Simulation summary

Calculations on CdN2Sn in R3m (in the unit cell of ZnSnN2) with DFT (PBE) yield a mean distance to the nearest neighbour of 2.025 Å and a mean distance from the Cd site to its 4 nearest neighbours of 2.127 Å.
Calculations on ZrReS4 in P-6m2 (on the lattice of MoReS4) with PBE+D3(BJ) yield a mean distance to the nearest neighbour of 2.443 Å and a mean distance from the Zr site to its 6 nearest neighbours of 2.490 Å.
With DFT (PBEsol), we obtain for Ga3As2Sb in Imm2 (on the lattice of In3As2Sb) a mean distance to the nearest neighbour of 2.654 Å and a mean distance from the Ga site to its 4 nearest neighbours of 2.701 Å.
Calculations on As2In6NPSb2 in Cm (sheared by +2.4% between the [100] and [010] axes) with DFT (r2SCAN) yield a mean distance to the nearest neighbour of 2.500 Å, a shortest distance from N to its first shell of neighbours of 2.197 Å and a longest distance from N to its first shell of neighbours of 2.397 Å.
Calculations on MgCdZn2S4 in P3m1 (+3% uniaxial strain along [0001], other dimensions held) with DFT (PBEsol) yield a mean distance to the nearest neighbour of 2.388 Å, a shortest distance from S to its first shell of neighbours of 2.347 Å and a longest distance from S to its first shell of neighbours of 2.552 Å.
With DFT (PBEsol), we obtain for Ga2InO6Sc in R3 (uniaxial ε_[1-100] = -3.6%, ε_⊥ = 0) a mean distance to the nearest neighbour of 1.948 Å, a shortest distance from Ga to its first shell of neighbours of 1.912 Å and a longest distance from Ga to its first shell of neighbours of 2.064 Å.
With rev-vdW-DF2, we obtain for HfSTe3W in P3m1 (in the unit cell of WMoSTe3) a mean distance to the nearest neighbour of 2.674 Å and a mean distance from the Hf site to its 6 nearest neighbours of 2.697 Å.
With DFT (PBEsol), we obtain for a 2D slab of CdF4Zn (uniaxially strained by +3.6% along a shortest lattice vector, transverse dimensions unchanged) a mean distance to the nearest neighbour of 2.086 Å, a height between the outermost atoms of 1.914 Å, a shortest distance from Cd to its first shell of neighbours of 2.238 Å and a longest distance from Cd to its first shell of neighbours of 2.248 Å.
With DFT (PBEsol), we obtain for a 2D slab of MoSe2 (uniaxial ΔL/L_0 = -2.4% along the in-plane direction orthogonal to a shortest lattice vector) a mean distance to the nearest neighbour of 2.498 Å, a height between the outermost atoms of 3.350 Å, a shortest distance from Mo to its first shell of neighbours of 2.498 Å, a longest distance from Mo to its first shell of neighbours of 2.516 Å and a transverse strain in the plane of 0.567 %.
Calculations on SrSnO3 in R-3 (-3% uniaxial strain along [0001], other dimensions held) with DFT (PBEsol) yield a mean distance to the nearest neighbour of 2.129 Å, a shortest distance from Sn to its first shell of neighbours of 2.063 Å and a longest distance from Sn to its first shell of neighbours of 2.123 Å.
With DFT (PBEsol), we obtain for a 2D slab of CdO a mean distance to the nearest neighbour of 2.200 Å, a height between the outermost atoms of 0.000 Å, a lattice constant a of 3.111 Å and a mean distance from the Cd site to its 4 nearest neighbours of 2.200 Å.
Calculations on a 2D slab of In2Te4Zn with DFT (PBEsol) yield a mean distance to the nearest neighbour of 2.745 Å, a height between the outermost atoms of 10.83 Å, a lattice constant a of 4.320 Å and a mean distance from the Te site to its first shell of neighbours of 2.777 Å.
Calculations on BrLi in Fm-3m (in the unit cell of LiCl) with DFT (r2SCAN) yield a mean distance to the nearest neighbour of 2.546 Å and a mean distance from the Br site to its 6 nearest neighbours of 2.546 Å.
Calculations on Fe2W in P63/mmc (sheared by +3.6% between the [0001] and [1-100] axes) with DFT (PBEsol) (remark: doubtful) yield a mean distance to the nearest neighbour of 2.408 Å, a shortest distance from W to its first shell of neighbours of 2.657 Å and a longest distance from W to its first shell of neighbours of 2.899 Å.
With DFT (PBEsol), we obtain for NiTe in P63/mmc (on the lattice of CrTe) a mean distance to the nearest neighbour of 2.760 Å and a mean distance from the Ni site to its 8 nearest neighbours of 2.810 Å.
Calculations on MoSe6Te2W3 in Pmm2 (uniaxial ε_[001] = +2%, ε_⊥ = 0) with PBE+D3(BJ) yield a mean distance to the nearest neighbour of 2.571 Å, a shortest distance from W to its first shell of neighbours of 2.540 Å and a longest distance from W to its first shell of neighbours of 2.728 Å.
Calculations on MoTi in C2/m (uniaxial ε_[001] = +2.25%, ε_⊥ = 0) with DFT-LDA yield a mean distance to the nearest neighbour of 2.647 Å, a shortest distance from Ti to its first shell of neighbours of 2.636 Å and a longest distance from Ti to its first shell of neighbours of 3.415 Å.
With DFT (PBEsol), we obtain for Ge5N8Si in Pm (uniaxial ε_[010] = +1%, ε_⊥ = 0) a mean distance to the nearest neighbour of 1.813 Å, a shortest distance from N to its first shell of neighbours of 1.741 Å and a longest distance from N to its first shell of neighbours of 1.876 Å.
Calculations on C2HfN3Nb4 in R3m (under biaxial strain of +1.6% in the (0001) plane, other dimensions fixed) with DFT (PBEsol) yield a mean distance to the nearest neighbour of 2.221 Å, a shortest distance from N to its first shell of neighbours of 2.194 Å and a longest distance from N to its first shell of neighbours of 2.291 Å.
With DFT (PBE), we obtain for cubic BaTiO3 in Pm-3m (+1.6% biaxial strain in the (001) plane, other dimensions held) a mean distance to the nearest neighbour of 2.199 Å, a shortest distance from O to its first shell of neighbours of 2.015 Å and a longest distance from O to its first shell of neighbours of 2.047 Å.
With DFT (r2SCAN), we obtain for S2SeSn4Te in C2/m (in the unit cell of Pb4S2SeTe) a mean distance to the nearest neighbour of 2.920 Å and a mean distance from the Sn site to its 6 nearest neighbours of 3.085 Å.
Calculations on FeS4Ta in P-6m2 (under biaxial strain of +3% in the (0001) plane, other dimensions fixed) with PBE+D3(BJ) yield a mean distance to the nearest neighbour of 2.390 Å, a shortest distance from Ta to its first shell of neighbours of 2.475 Å and a longest distance from Ta to its first shell of neighbours of 2.475 Å.
Calculations on a 2D slab of BiSbSe3 (uniaxially strained by -1% along a shortest lattice vector) with DFT (PBE) yield a mean distance to the nearest neighbour of 2.877 Å, a height between the outermost atoms of 7.000 Å, a shortest distance from Bi to its first shell of neighbours of 2.864 Å, a longest distance from Bi to its first shell of neighbours of 3.098 Å and a transverse strain in the plane of 0.249 %.
With PBE+D3(BJ), we obtain for O8Re2Zr in P-3m1 (in the unit cell of ZrMo2O8) (remark: doubtful) a mean distance to the nearest neighbour of 1.805 Å and a mean distance from the Re site to its 4 nearest neighbours of 1.785 Å.